Calculated properties

According to GFN1-xTB (tight binding), C1 Ge3 Si1 (space group Cm) has a near-Fermi-level density of states (DOS, window half-width ≈ 0.4 eV) of 0.061 states/eV per atom.
At the r2SCAN meta-GGA level, a neutral Cu vacancy in Li2Cu2TiS4 (space group I-42m) (36-atom cell, from the pure elements) shows an E_form of 1.34 eV.
At the HSEsol level, cinnabar CdTe (space group P3₁21) shows a calculated max. energy gap near EF of 0.909 eV and a calculated energy gap between occupied and unoccupied states of 0.909 eV. In the lab, CdTe (phase not stated) shows a band gap of 1.5 eV (bulk crystal).
At the SevenNet-0 (machine-learned potential) level, the (101) surface of Ca4La2As3O2 (space group I4/mmm) (4.4 Å film) shows a surface energy γ of 0.56 J/m^2.